Compound & Symmetry & Theory & Result \\
\hline
monoclinic Ba$_3$Pt$_2$Zn$_4$ & C2/m, monoclinic & r²SCAN & stiffness matrix element C$_{44}$ 11.0 GPa; stiffness matrix element C$_{55}$ 14.9 GPa; stiffness matrix element C$_{66}$ 13.1 GPa; stiffness matrix element C$_{15}$ -2.6 GPa; stiffness matrix element C$_{25}$ -8.6 GPa; stiffness matrix element C$_{35}$ -1.7 GPa \\
orthorhombic Ti$_4$CN$_2$ & Cmcm, orthorhombic & r²SCAN & stiffness matrix element C$_{11}$ 496 GPa; stiffness matrix element C$_{12}$ 138 GPa; stiffness matrix element C$_{13}$ 118 GPa; stiffness matrix element C$_{22}$ 446 GPa; stiffness matrix element C$_{23}$ 172 GPa; stiffness matrix element C$_{33}$ 454 GPa \\
tetragonal Y$_5$Bi$_4$Sb & I4/m, tetragonal & r2SCAN+rVV10 & stiffness matrix element C$_{11}$ 135 GPa; stiffness matrix element C$_{12}$ 32.0 GPa; stiffness matrix element C$_{13}$ 17.8 GPa; stiffness matrix element C$_{33}$ 148 GPa; stiffness matrix element C$_{44}$ 25.4 GPa; stiffness matrix element C$_{66}$ 39.8 GPa \\
monoclinic ScBr$_2$Cl & C2/m, monoclinic & r2SCAN+rVV10 & stiffness matrix element C$_{11}$ 38.8 GPa; stiffness matrix element C$_{12}$ 13.1 GPa; stiffness matrix element C$_{13}$ 3.6 GPa; stiffness matrix element C$_{22}$ 48.5 GPa; stiffness matrix element C$_{23}$ 3.3 GPa; stiffness matrix element C$_{33}$ 21.7 GPa \\
monoclinic Ba$_2$CaLaTe$_4$ & P2/m, monoclinic & r2SCAN+rVV10 & stiffness matrix element C$_{11}$ 67.9 GPa; stiffness matrix element C$_{12}$ 21.1 GPa; stiffness matrix element C$_{13}$ 31.5 GPa; stiffness matrix element C$_{22}$ 69.3 GPa; stiffness matrix element C$_{23}$ 32.1 GPa; stiffness matrix element C$_{33}$ 62.2 GPa \\
orthorhombic Mn$_2$NiPt$_6$ & Fmmm, orthorhombic & r²SCAN & stiffness matrix element C$_{44}$ 102 GPa; stiffness matrix element C$_{55}$ 139 GPa; stiffness matrix element C$_{66}$ 101 GPa \\
monoclinic La$_3$Ni$_2$ & C2/m, monoclinic & r²SCAN & stiffness matrix element C$_{44}$ 13.2 GPa; stiffness matrix element C$_{55}$ 7.6 GPa; stiffness matrix element C$_{66}$ 10.5 GPa; stiffness matrix element C$_{15}$ 8.3 GPa; stiffness matrix element C$_{25}$ 0.1 GPa; stiffness matrix element C$_{35}$ -0.9 GPa \\
monoclinic Mg$_8$Rh$_2$Cu & C2/m, monoclinic & r²SCAN & stiffness matrix element C$_{11}$ 102 GPa; stiffness matrix element C$_{12}$ 41.6 GPa; stiffness matrix element C$_{13}$ 36.9 GPa; stiffness matrix element C$_{22}$ 108 GPa; stiffness matrix element C$_{23}$ 48.5 GPa; stiffness matrix element C$_{33}$ 113 GPa \\
Ba2ZnSc(BO3)3 & P-1 & r²SCAN & stiffness matrix element C$_{45}$ 7.6 GPa; stiffness matrix element C$_{46}$ 3.3 GPa; stiffness matrix element C$_{56}$ 3.7 GPa \\
monoclinic Y$_3$Sc$_7$ & C2/m, monoclinic & r²SCAN & stiffness matrix element C$_{44}$ 41.0 GPa; stiffness matrix element C$_{55}$ 20.9 GPa; stiffness matrix element C$_{66}$ 36.1 GPa; stiffness matrix element C$_{15}$ 9.2 GPa; stiffness matrix element C$_{25}$ 6.1 GPa; stiffness matrix element C$_{35}$ -12.6 GPa \\
rhombohedral Sc$_4$MgPtCu$_2$ & R$\bar{3}$m, rhombohedral & r²SCAN & stiffness matrix element C$_{11}$ 142 GPa; stiffness matrix element C$_{12}$ 70.0 GPa; stiffness matrix element C$_{13}$ 54.0 GPa; stiffness matrix element C$_{33}$ 149 GPa; stiffness matrix element C$_{44}$ 31.1 GPa; stiffness matrix element C$_{14}$ -6.1 GPa \\
C8H7CuIN3 & P-1 & r2SCAN+rVV10 & stiffness matrix element C$_{11}$ 26.1 GPa; stiffness matrix element C$_{12}$ 15.6 GPa; stiffness matrix element C$_{13}$ 9.2 GPa; stiffness matrix element C$_{22}$ 19.1 GPa; stiffness matrix element C$_{23}$ 11.3 GPa; stiffness matrix element C$_{33}$ 22.5 GPa \\
hexagonal Zr$_2$Mn$_3$Al & P6$_3$/mmc, hexagonal & r²SCAN & stiffness matrix element C$_{11}$ 199 GPa; stiffness matrix element C$_{12}$ 28.9 GPa; stiffness matrix element C$_{13}$ 36.1 GPa; stiffness matrix element C$_{33}$ 208 GPa; stiffness matrix element C$_{44}$ 70.8 GPa \\
monoclinic La$_8$CuIn$_2$ & C2/m, monoclinic & r²SCAN & stiffness matrix element C$_{11}$ 51.4 GPa; stiffness matrix element C$_{12}$ 28.5 GPa; stiffness matrix element C$_{13}$ 26.4 GPa; stiffness matrix element C$_{22}$ 68.4 GPa; stiffness matrix element C$_{23}$ 28.9 GPa; stiffness matrix element C$_{33}$ 62.1 GPa \\
rhombohedral AgGaAl$_2$ & R$\bar{3}$m, rhombohedral & r²SCAN & stiffness matrix element C$_{11}$ 114 GPa; stiffness matrix element C$_{12}$ 54.2 GPa; stiffness matrix element C$_{13}$ 86.8 GPa; stiffness matrix element C$_{33}$ 135 GPa; stiffness matrix element C$_{44}$ 54.0 GPa; stiffness matrix element C$_{14}$ -10.1 GPa \\
monoclinic Y$_8$ZnAl$_2$ & C2/m, monoclinic & r²SCAN & stiffness matrix element C$_{46}$ 1.0 GPa \\
NbPdS2 & P63/mmc & r²SCAN & stiffness matrix element C$_{11}$ 156 GPa; stiffness matrix element C$_{12}$ 49.3 GPa; stiffness matrix element C$_{13}$ 78.6 GPa; stiffness matrix element C$_{33}$ 415 GPa; stiffness matrix element C$_{44}$ 24.1 GPa \\
triclinic C$_{12}$H$_{10}$O$_2$ & P$\bar{1}$, triclinic & r2SCAN+rVV10 & stiffness matrix element C$_{24}$ 0.6 GPa; stiffness matrix element C$_{25}$ 2.8 GPa; stiffness matrix element C$_{26}$ -0.9 GPa; stiffness matrix element C$_{34}$ 5.4 GPa; stiffness matrix element C$_{35}$ 0.2 GPa; stiffness matrix element C$_{36}$ -0.5 GPa \\
monoclinic Cr$_4$OF$_{11}$ & P2, monoclinic & r2SCAN+U & stiffness matrix element C$_{46}$ 4.8 GPa \\
triclinic Ni$_2$As$_2$O$_7$ & P1, triclinic & r2SCAN+U & stiffness matrix element C$_{44}$ 49.8 GPa; stiffness matrix element C$_{55}$ 60.6 GPa; stiffness matrix element C$_{66}$ 61.9 GPa; stiffness matrix element C$_{14}$ 9.0 GPa; stiffness matrix element C$_{15}$ -0.5 GPa; stiffness matrix element C$_{16}$ 8.0 GPa \\
orthorhombic Ca$_3$Mg$_4$Au$_4$ & Immm, orthorhombic & r²SCAN & stiffness matrix element C$_{11}$ 75.3 GPa; stiffness matrix element C$_{12}$ 52.7 GPa; stiffness matrix element C$_{13}$ 44.7 GPa; stiffness matrix element C$_{22}$ 82.3 GPa; stiffness matrix element C$_{23}$ 34.0 GPa; stiffness matrix element C$_{33}$ 91.2 GPa \\
Y2NiPd3Ge4 & P-4m2 & r²SCAN & stiffness matrix element C$_{11}$ 157 GPa; stiffness matrix element C$_{12}$ 89.1 GPa; stiffness matrix element C$_{13}$ 123 GPa; stiffness matrix element C$_{33}$ 153 GPa; stiffness matrix element C$_{44}$ 35.0 GPa; stiffness matrix element C$_{66}$ 32.4 GPa \\
rhombohedral SrIrZnSn & R3m, rhombohedral & r²SCAN & stiffness matrix element C$_{11}$ 145 GPa; stiffness matrix element C$_{12}$ 74.8 GPa; stiffness matrix element C$_{13}$ 31.6 GPa; stiffness matrix element C$_{33}$ 91.1 GPa; stiffness matrix element C$_{44}$ 21.7 GPa; stiffness matrix element C$_{14}$ -6.6 GPa \\
orthorhombic Cs$_2$KYAs$_2$ & Ibam, orthorhombic & r2SCAN+rVV10 & stiffness matrix element C$_{44}$ 5.2 GPa; stiffness matrix element C$_{55}$ 12.1 GPa; stiffness matrix element C$_{66}$ 4.2 GPa \\
trigonal Ag$_3$In$_2$ & P$\bar{3}$m1, trigonal & r²SCAN & stiffness matrix element C$_{11}$ 98.2 GPa; stiffness matrix element C$_{12}$ 69.7 GPa; stiffness matrix element C$_{13}$ 45.8 GPa; stiffness matrix element C$_{33}$ 160 GPa; stiffness matrix element C$_{44}$ 26.8 GPa; stiffness matrix element C$_{14}$ -9.1 GPa \\
monoclinic Mg$_2$Mn$_3$TiS$_8$ & C2/m, monoclinic & r²SCAN & stiffness matrix element C$_{44}$ 14.9 GPa; stiffness matrix element C$_{55}$ 21.5 GPa; stiffness matrix element C$_{66}$ 25.8 GPa; stiffness matrix element C$_{15}$ -14.3 GPa; stiffness matrix element C$_{25}$ 9.9 GPa; stiffness matrix element C$_{35}$ -4.0 GPa \\
LaMg5Ni2 & Immm & r²SCAN & stiffness matrix element C$_{44}$ 18.3 GPa; stiffness matrix element C$_{55}$ 15.7 GPa; stiffness matrix element C$_{66}$ 44.2 GPa \\
Sr7SnP6 & Ibam & r2SCAN+rVV10 & stiffness matrix element C$_{11}$ 82.1 GPa; stiffness matrix element C$_{12}$ 30.0 GPa; stiffness matrix element C$_{13}$ 25.9 GPa; stiffness matrix element C$_{22}$ 68.7 GPa; stiffness matrix element C$_{23}$ 30.7 GPa; stiffness matrix element C$_{33}$ 56.5 GPa \\
orthorhombic InF & Pbcm, orthorhombic & r2SCAN+rVV10 & stiffness matrix element C$_{44}$ 18.7 GPa; stiffness matrix element C$_{55}$ 13.5 GPa; stiffness matrix element C$_{66}$ 2.1 GPa \\
orthorhombic LaFe$_6$Al$_6$ & Immm, orthorhombic & r²SCAN & stiffness matrix element C$_{44}$ 55.0 GPa; stiffness matrix element C$_{55}$ 76.0 GPa; stiffness matrix element C$_{66}$ 57.9 GPa \\
Ba2PdH2S10O34 & P-1 & r²SCAN & stiffness matrix element C$_{24}$ -5.7 GPa; stiffness matrix element C$_{25}$ -2.8 GPa; stiffness matrix element C$_{26}$ -10.8 GPa; stiffness matrix element C$_{34}$ 1.0 GPa; stiffness matrix element C$_{35}$ -4.0 GPa; stiffness matrix element C$_{36}$ -1.3 GPa \\
MgIrSn2 & Cmcm & r²SCAN & stiffness matrix element C$_{44}$ 45.0 GPa; stiffness matrix element C$_{55}$ 79.6 GPa; stiffness matrix element C$_{66}$ 36.0 GPa \\